First-principles data

Crystal	Symmetry	Functional	Result
cubic YRu4As12	Im-3, no. 204	DFT-r2SCAN	ε_2 at 3 eV excluding the intraband (Drude) term 21; ε_2 at 5 eV excluding the intraband (Drude) term 14
Nd12Re5C15	P-62m	DFT-r2SCAN	volume-specific absorption cross-section σ_abs/V of a small sphere in H₂O (400–700 nm) 12 μm²/μm³; volume-specific absorption cross-section σ_abs/V of a small sphere in H₂O (700–1350 nm) 3.7 μm²/μm³
orthorhombic SrLaCuTe3	Cmcm, no. 63	r2SCAN+rVV10	distance to the convex hull 39 meV/atom; cohesive energy per atom 4.43 eV/atom; D_calc 5.90 g/cm3; formation energy with SOC -1.454 eV/atom
Chevrel phase InMo6Se8	R-3	DFT-r2SCAN	In 5s electron count per atom (filled states) 1.7; occupied In 5s band centre relative to E_F -3.40 eV; In 5p electron count per atom (filled states) 1.1; Mo 4d electron count per atom (filled states) 5.2; occupied Mo 4d band centre relative to E_F -2.41 eV; Se 4p electron count per atom (filled states) 4.4